A vacancy of Al in rhombohedral LaAlO3 (R-3c) (net spin 3 μB at charge +2 and 2 μB at charge +1) was studied in DD-r²SCAN (remark: the same atoms are lower as another defect; the spin is unsure; such values missed their lab check), where its effective vibrational quantum ħΩ at charge +2 along the generalized coordinate Q between charge states +2 and +1 equals 25 meV, its lattice relaxation energy in charge state +1, starting from the relaxed structure of charge state +2 equals 1.53 eV, its Huang–Rhys factor S for relaxation in charge state +1 from the geometry of charge state +2 equals 46, its effective vibrational quantum ħΩ at charge +1 along the generalized coordinate Q between charge states +2 and +1 equals 29 meV and its PL FWHM (0 K, electron capture, initial charge +2) equals 0.55 eV.
Within r2SCAN meta-GGA, a gold-for-aluminum substitution in wurtzite aluminium nitride (P63mc, no. 186) (total spin moment of 2 μB in the +2 charge state and 3 μB in the +1 charge state) (remark: one charge would lose its carrier to a band; such values missed their lab check) is found to have an effective vibrational quantum ħΩ at charge +2 along the generalized coordinate Q between charge states +2 and +1 of 17 meV, a lattice relaxation energy in charge state +1, starting from the relaxed structure of charge state +2 of 0.58 eV, a Huang–Rhys factor S for relaxation in charge state +1 from the geometry of charge state +2 of 19, an effective vibrational quantum ħΩ at charge +1 along the generalized coordinate Q between charge states +2 and +1 of 22 meV and a PL FWHM (0 K, electron capture, initial charge +2) of 0.43 eV.
Within r2SCAN meta-GGA, Fe on Ga's site next to a vacancy of N in wurtzite GaN (P63mc) (net spin 4 μB at charge +2 and 5 μB at charge +1) (remark: such values missed their lab check) is found to have an effective vibrational quantum ħΩ at charge +2 along the generalized coordinate Q between charge states +2 and +1 of 16 meV, a lattice relaxation energy in charge state +1, starting from the relaxed structure of charge state +2 of 0.86 eV, a Huang–Rhys factor S for relaxation in charge state +1 from the geometry of charge state +2 of 36, an effective vibrational quantum ħΩ at charge +1 along the generalized coordinate Q between charge states +2 and +1 of 21 meV and a PL FWHM (0 K, electron capture, initial charge +2) of 0.38 eV.
Mn on Sn's site in rutile SnO2 (P42/mnm) (net spin 4 μB at charge +1 and 3 μB at charge 0) was studied in DD-r²SCAN (remark: such values missed their lab check), where its effective vibrational quantum ħΩ at charge +1 along the generalized coordinate Q between charge states +1 and 0 equals 29 meV, its lattice relaxation energy in charge state 0, starting from the relaxed structure of charge state +1 equals 1.24 eV, its Huang–Rhys factor S for relaxation in charge state 0 from the geometry of charge state +1 equals 33, its effective vibrational quantum ħΩ at charge 0 along the generalized coordinate Q between charge states +1 and 0 equals 32 meV and its PL FWHM (0 K, electron capture, initial charge +1) equals 0.53 eV.
Within r2SCAN meta-GGA, the nitrogen vacancy adjacent to a hafnium-for-silicon substitution in beta-trisilicon tetranitride (N site with Si coordination number 3 and average bond distance 1.73 Å, supercell moment 0 μB for charge +3, 1 μB for charge +2, metastable atomic arrangement for charge +2) (remark: one charge is never the lowest (negative U); one vibration describes it poorly; one charge would lose its carrier to a band; such values missed their lab check) is found to have an effective vibrational quantum ħΩ at charge +3 along the generalized coordinate Q between charge states +3 and +2 of 26 meV, a Huang–Rhys factor S for relaxation in charge state +2 from the geometry of charge state +3 of 44, an effective vibrational quantum ħΩ at charge +2 along the generalized coordinate Q between charge states +3 and +2 of 38 meV and a PL FWHM (0 K, electron capture, initial charge +3) of 0.49 eV.
The hafnium vacancy in hafnium zirconate (Pc, no. 7) (total magnetization (μB): 0 for q = -2, 1 for q = -3, metastable minimum for q = -3) was studied in r2SCAN meta-GGA (remark: one charge is never the lowest (negative U); one vibration describes it poorly; such values missed their lab check), where its effective vibrational quantum ħΩ at charge -2 along the generalized coordinate Q between charge states -2 and -3 equals 79 meV and its effective vibrational quantum ħΩ at charge -3 along the generalized coordinate Q between charge states -2 and -3 equals 48 meV.
Within DD-r²SCAN, a magnesium-for-scandium substitution in cubic scandium sesquioxide (Sc site with O coordination number 6 and average bond distance 2.12 Å, supercell moment 1 μB for charge 0, 0 μB for charge -1, metastable atomic arrangement for charge 0) (remark: the same atoms are lower as another defect; such values missed their lab check) is found to have an effective vibrational quantum ħΩ at charge 0 along the generalized coordinate Q between charge states 0 and -1 of 42 meV, a lattice relaxation energy in charge state -1, starting from the relaxed structure of charge state 0 of 1.55 eV, a Huang–Rhys factor S for relaxation in charge state -1 from the geometry of charge state 0 of 28, an effective vibrational quantum ħΩ at charge -1 along the generalized coordinate Q between charge states 0 and -1 of 51 meV and a PL FWHM (0 K, electron capture, initial charge 0) of 0.68 eV.
Within DD-r²SCAN, N on S's site in zinc-blende ZnS (F-43m) (net spin 1 μB at charge 0 and 0 μB at charge -1) (remark: one vibration describes it poorly; such values missed their lab check) is found to have an effective vibrational quantum ħΩ at charge 0 along the generalized coordinate Q between charge states 0 and -1 of 11 meV, a Huang–Rhys factor S for relaxation in charge state -1 from the geometry of charge state 0 of 50, an effective vibrational quantum ħΩ at charge -1 along the generalized coordinate Q between charge states 0 and -1 of 38 meV and a PL FWHM (0 K, electron capture, initial charge 0) of 0.32 eV.
A carbon substitutional adjacent to a carbon substitutional in diamond-cubic germanium (total spin moment of 0 μB in the 0 charge state and 1 μB in the -1 charge state) was studied in DD-r²SCAN (remark: the pair isn't bound at some charges; one vibration describes it poorly; such values missed their lab check), where its effective vibrational quantum ħΩ at charge 0 along the generalized coordinate Q between charge states 0 and -1 equals 51 meV and its effective vibrational quantum ħΩ at charge -1 along the generalized coordinate Q between charge states 0 and -1 equals 14 meV.
Within DD-r²SCAN, interstitial fluorine adjacent to a lithium-for-zinc substitution in indium gallium zinc oxide (P2/m, no. 10) (cation-ordered structure, total magnetic moment 4 μB for q = +2 and 3 μB for q = +1) (remark: the same atoms are lower as another defect; such values missed their lab check) is found to have an effective vibrational quantum ħΩ at charge +2 along the generalized coordinate Q between charge states +2 and +1 of 24 meV, a lattice relaxation energy in charge state +1, starting from the relaxed structure of charge state +2 of 1.49 eV, a Huang–Rhys factor S for relaxation in charge state +1 from the geometry of charge state +2 of 44, an effective vibrational quantum ħΩ at charge +1 along the generalized coordinate Q between charge states +2 and +1 of 30 meV and a PL FWHM (0 K, electron capture, initial charge +2) of 0.53 eV.
Within r2SCAN meta-GGA, interstitial N in bixbyite In2O3 (Ia-3) (net spin 1 μB at charge +2 and 2 μB at charge +1) (remark: one vibration describes it poorly; such values missed their lab check) is found to have an effective vibrational quantum ħΩ at charge +2 along the generalized coordinate Q between charge states +2 and +1 of 66 meV and an effective vibrational quantum ħΩ at charge +1 along the generalized coordinate Q between charge states +2 and +1 of 56 meV.
A lutetium-for-hafnium substitution adjacent to an indium-for-hafnium substitution in m-hafnium(IV) oxide (total magnetization (μB): 1 for q = -1, 0 for q = -2, metastable minimum for q = -1) was studied in r2SCAN meta-GGA (remark: one charge is never the lowest (negative U); the pair isn't bound at some charges; depends on the cell's size; such values missed their lab check), where its effective vibrational quantum ħΩ at charge -1 along the generalized coordinate Q between charge states -1 and -2 equals 24 meV, its lattice relaxation energy in charge state -2, starting from the relaxed structure of charge state -1 equals 0.34 eV, its Huang–Rhys factor S for relaxation in charge state -2 from the geometry of charge state -1 equals 5.3, its effective vibrational quantum ħΩ at charge -2 along the generalized coordinate Q between charge states -1 and -2 equals 30 meV and its PL FWHM (0 K, electron capture, initial charge -1) equals 0.38 eV.
Within r2SCAN meta-GGA, a magnesium substitutional adjacent to a germanium substitutional in cubic diamond (carbon) (total spin moment of 1 μB in the +1 charge state and 0 μB in the 0 charge state) (remark: it has rearranged away from the named sites; such values missed their lab check) is found to have an effective vibrational quantum ħΩ at charge +1 along the generalized coordinate Q between charge states +1 and 0 of 87 meV, a lattice relaxation energy in charge state 0, starting from the relaxed structure of charge state +1 of 0.05 eV, a Huang–Rhys factor S for relaxation in charge state 0 from the geometry of charge state +1 of 0.53, an effective vibrational quantum ħΩ at charge 0 along the generalized coordinate Q between charge states +1 and 0 of 97 meV and a PL FWHM (0 K, electron capture, initial charge +1) of 0.17 eV.
A platinum-for-titanium substitution in rutile (titanium(IV) oxide) (total spin moment of 2 μB in the +2 charge state and 1 μB in the +1 charge state) was studied in r2SCAN meta-GGA (remark: the spin is unsure; depends on the cell's size; such values missed their lab check), where its effective vibrational quantum ħΩ at charge +2 along the generalized coordinate Q between charge states +2 and +1 equals 33 meV, its lattice relaxation energy in charge state +1, starting from the relaxed structure of charge state +2 equals 0.54 eV, its Huang–Rhys factor S for relaxation in charge state +1 from the geometry of charge state +2 equals 10, its effective vibrational quantum ħΩ at charge +1 along the generalized coordinate Q between charge states +2 and +1 equals 36 meV and its PL FWHM (0 K, electron capture, initial charge +2) equals 0.44 eV.
Mn on Hf's site in HfSiO4 (I41/amd) (net spin 5 μB at charge +2 and 4 μB at charge +1) was studied in HISS (remark: the spin is unsure; one vibration describes it poorly; such values missed their lab check), where its effective vibrational quantum ħΩ at charge +2 along the generalized coordinate Q between charge states +2 and +1 equals 25 meV, its Huang–Rhys factor S for relaxation in charge state +1 from the geometry of charge state +2 equals 53, its effective vibrational quantum ħΩ at charge +1 along the generalized coordinate Q between charge states +2 and +1 equals 33 meV and its PL FWHM (0 K, electron capture, initial charge +2) equals 0.57 eV.
Interstitial hydrogen adjacent to a nitrogen-for-oxygen substitution in β-gallium sesquioxide (O site with Ga coordination number 3 and average bond distance 1.91 Å, supercell moment 1 μB for charge +3, 0 μB for charge +2, metastable atomic arrangement for charge +2) was studied in r2SCAN meta-GGA (remark: the pair isn't bound at some charges; such values missed their lab check), where its effective vibrational quantum ħΩ at charge +3 along the generalized coordinate Q between charge states +3 and +2 equals 30 meV, its lattice relaxation energy in charge state +2, starting from the relaxed structure of charge state +3 equals 1.45 eV, its Huang–Rhys factor S for relaxation in charge state +2 from the geometry of charge state +3 equals 47 and its effective vibrational quantum ħΩ at charge +2 along the generalized coordinate Q between charge states +3 and +2 equals 26 meV.
Within r2SCAN meta-GGA, a vanadium-for-lanthanum substitution in hexagonal lanthanum sesquioxide (P-3m1, no. 164) (total spin moment of 1 μB in the +3 charge state and 0 μB in the +2 charge state) (remark: one charge would lose its carrier to a band; such values missed their lab check) is found to have an effective vibrational quantum ħΩ at charge +3 along the generalized coordinate Q between charge states +3 and +2 of 17 meV, a lattice relaxation energy in charge state +2, starting from the relaxed structure of charge state +3 of 0.89 eV, a Huang–Rhys factor S for relaxation in charge state +2 from the geometry of charge state +3 of 30, an effective vibrational quantum ħΩ at charge +2 along the generalized coordinate Q between charge states +3 and +2 of 23 meV and a PL FWHM (0 K, electron capture, initial charge +3) of 0.45 eV.
Within HISS, interstitial hydrogen adjacent to the arsenic vacancy in cubic gallium monoarsenide (total spin moment of 1 μB in the +1 charge state and 0 μB in the 0 charge state) (remark: one charge is never the lowest (negative U); one vibration describes it poorly; such values missed their lab check) is found to have an effective vibrational quantum ħΩ at charge +1 along the generalized coordinate Q between charge states +1 and 0 of 10 meV, a Huang–Rhys factor S for relaxation in charge state 0 from the geometry of charge state +1 of 52, an effective vibrational quantum ħΩ at charge 0 along the generalized coordinate Q between charge states +1 and 0 of 15 meV and a PL FWHM (0 K, electron capture, initial charge +1) of 0.11 eV.